DFT results

We ran AK13 on Cl3Cs2Tl (space group Immm, #71) and found that its ⟨ε∞⟩ is 2.423 and its directionally averaged long-wavelength refractive index is 1.556. When ramsdellite TiO2 (space group Pnma) (+2.4% biaxial strain in the (100) plane) is calculated with r2SCAN+D3(BJ), the ⟨ε∞⟩ is 5.700 and the directionally averaged long-wavelength refractive index is 2.388. When unstrained TiO2 (anatase, I41/amd) is measured, the refractive index is 2.52 (powder, pigment). When unstrained TiO2 (rutile, P42/mnm) is measured, the electronic permittivity is 7.37 (weighted mean over directions). When KScSe2 (space group R-3m, #166) is calculated with DFT-PBEsol, the ⟨ε∞⟩ is 6.735 and the directionally averaged long-wavelength refractive index is 2.595. When BeTe (space group F-43m) is calculated with DFT-r2SCAN, the ⟨ε∞⟩ is 6.879, the directionally averaged long-wavelength refractive index is 2.623 and the double refraction (ne − no) is 0.000. As measured, BeTe (F-43m) has an electronic permittivity of 7 (zinc blende, 298 K, infrared reflection) and a refractive index of 2.65 (at 589 nm). We ran DFT-PBEsol on ordered Na1.5Li0.5ZnGeSe4 (space group P1, #1) and found that its ⟨ε∞⟩ is 5.706 and its directionally averaged long-wavelength refractive index is 2.389. When ordered NaSn0.5Ge0.5Br3 (space group R3, #146) is calculated with DFT-r2SCAN (remark: doubtful: the cell's symmetry or starting geometry may have kept it from a lower structure), the ⟨ε∞⟩ is 4.799. We ran N12 on BeCd4S5 (space group I-4, #82) and found that its ⟨ε∞⟩ is 5.671, its directionally averaged long-wavelength refractive index is 2.381 and its double refraction (ne − no) is 0.009. We ran DFT-PBEsol on Cu2LiS3SeV (space group Cm, #8) (remark: doubtful) and found that its ⟨ε∞⟩ is 5.990 and its directionally averaged long-wavelength refractive index is 2.447.